DFT results

At the r2SCAN level, the (0001) surface plane of Ti6TaZn3Ga18 [No. 148] (remark: on (0001), next to Ga and Ta) shows a final-state energy for H2 dissociation onto adjacent sites (r2SCAN) of -0.21 eV.